Simulation summary

PBE predicts that a two-dimensional structure of PbSnSeS2 (remark: doubtful: it includes the strain energy of another functional's geometry) has an energy of mixing from PbSnSe3 and PbSnS3 as such sheets of 4.912 meV/atom.